Calculated properties

According to SevenNet-0 (machine-learned potential), Cl substituting for O (3-fold site) in SrSnO3 in Imma (1 in 24) has a substitution energy of 2.56 eV. According to rVV10, SnGeSSe in Pm (remark: doubtful) has an electron effective mass of 0.42 m₀. At the rev-vdW-DF2 level, a neutral tellurium vacancy (VTe) in NbWS3Te in P3m1 (under +0.8% of biaxial strain in the (0001) plane (on the ordered crystal's own axes), 24-atom cell, from the pure elements) shows a formation enthalpy of 2.08 eV. According to HSE06@PBE, a (11-20) slab of ordered In0.5Al0.5Sb in P3m1 (4.5 Å film) has a calculated Eg^dir of 1.987 eV. At the HSE06@PBE level, a (010) slab of K2NaAlAs2 in Ibam (22.7 Å film) shows a calculated Eg^dir of 1.576 eV. According to GGA-PBEsol, Li2Si in R-3m has a density of electronic states g(E) within roughly 0.4 eV on either side of the Fermi level of 0.194 states/eV per atom. According to GGA-PBEsol, a neutral tellurium-on-selenium antisite defect (TeSe) (site 1 of 2) in ordered ZnSe0.4Te0.6 in Cm (30-atom cell) has an average outward displacement of the defect's nearest neighbors of 0.127 angstrom and a maximum displacement of a host atom from its unrelaxed position of 0.132 angstrom. At the HSE06@PBE level, h-MgO in P63/mmc shows a calculated Eg^dir of 4.995 eV. As measured, MgO (rock-salt, Fm-3m) has a band gap of 7.8 eV (approximate). At the PET-OMat-S (machine-learned potential) level, a (100) slab of orthorhombic perovskite BaZrS3 (10.8 Å film) shows a surface energy of 0.47 J/m². According to GGA-PBE, rutile-type ZrO2 in P42/mnm has a calculated largest gap near EF of 3.714 eV and a calculated gap between the highest occupied and lowest unoccupied levels of 3.714 eV. As measured, ZrO2 (phase not stated) has a band gap of 5.8 eV (gate oxide). According to r²SCAN+rVV10, a free-standing 2D crystal of GeSb2Te4 in R3m (2 layers) (remark: doubtful) has an ionisation energy of 5.22 eV. According to GGA-PBEsol, HfN in P63/mmc (under -3% of biaxial strain in the (0001) plane) has a density of electronic states g(E) within roughly 0.4 eV on either side of the Fermi level of 0.255 states/eV per atom. At the MACE-MPA-0 (machine-learned potential) level, a (001) slab of FeSi-type RuSi (9.5 Å film) shows a surface energy of 2.05 J/m². According to EAM (force field), TaAg4W3 in Im-3m has a G_Hill of 79.19 GPa, an E_VRH of 215.0 GPa, a single-crystal elastic constant C11 of 306.1 GPa, a single-crystal elastic constant C12 of 225.0 GPa, a single-crystal elastic constant C44 of 123.7 GPa and a largest normal-mode wavenumber at the simulation cell's Brillouin-zone center of 222.5 1/cm. At the GGA-PBEsol level, a neutral carbon vacancy (VC) (site 3 of 4) in TaNb2C3 in P2/m (24-atom cell, from the pure elements) shows a formation enthalpy of 0.50 eV. At the GGA-PBE level, LaYAl2O6 in R32 shows a mean electronic dielectric constant ε∞ of 4.455, an isotropically averaged refractive index n(λ → ∞) of 2.111 and a ne − no of -0.038.